Calculated properties

Within AK13, a neutral Mn_Sc center in Sc₂MnTeO₈ [Cmmm, #65] (24-atom cell) is found to have a net spin magnetic moment per cell of 10 μ_B and a highest spin moment of any atom of 3.632 μ_B. A neutral Ge vacancy (6-fold site) in CdZnGeO4 [Cm] (28-atom cell) was studied in GAM, where its net spin magnetic moment per cell equals 4.001 μ_B and its highest spin moment of any atom equals 0.688 μ_B. Br substituting for Se (site 3 of 4) in In8Te3Se4S [P3m1] (1 in 12) was studied in DFT-LDA (remark: doubtful), where its net spin magnetic moment per cell equals 0.000 μ_B and its highest spin moment of any atom equals 0.000 μ_B. A neutral v_Zn center (4-fold site) in Zn₂HfO₄ [Imma, #74] (28-atom cell) was studied in DFT (PBEsol) (remark: doubtful: the moment doesn't fit the electron count, so bands are partly filled on this k-mesh), where its net spin magnetic moment per cell equals 1.554 μ_B and its highest spin moment of any atom equals 0.381 μ_B.